DFT results

With HISS, we obtain for ScNb3C2P2 (P3m1) (uniaxial [1-100] strain of +0.5%) a volume of 13.7 Å³ per atom. With rMS-RPBEl, we obtain for LiMgPtPb (F-43m) a volume of 18.0 Å³ per atom. Calculations on Pd3Ni7 (C2/m) with DFT (r2SCAN) yield a volume of 12.0 Å³ per atom. With MACE-MPA-0 (machine-learned potential), we obtain for CaCu2Ga (R-3m) a volume of 19.6 Å³ per atom. Calculations on MgScAu4Zn2 (R-3m) (R-3m order with 50% unlike pairs) with MACE-MPA-0 (machine-learned potential) yield a volume of 17.5 Å³ per atom. With PET-OMat-S (machine-learned potential), we obtain for Ta2Al (I4/mmm) a volume of 17.5 Å³ per atom. Calculations on Cu5Ir (Amm2) with DFT (PBEsol) yield a volume of 11.9 Å³ per atom. Calculations on Cu3CS4 (I-42m) with DFT (PBEsol) yield a volume of 15.0 Å³ per atom. Calculations on Mg2ZrSiO6 (R3) with DFT (r2SCAN) yield a volume of 10.0 Å³ per atom. With DFT (r2SCAN), we obtain for ordered Ga1.5Al0.5NSb (Pm) a volume of 19.0 Å³ per atom. With DFT (PBEsol), we obtain for Cu3Ag (I4/mmm) a volume of 12.8 Å³ per atom. Calculations on Ce2Pt4ZnSn3 (P-4m2) ((110) in-plane biaxial strain of -0.75%) with DFT (PBEsol) yield a volume of 20.9 Å³ per atom.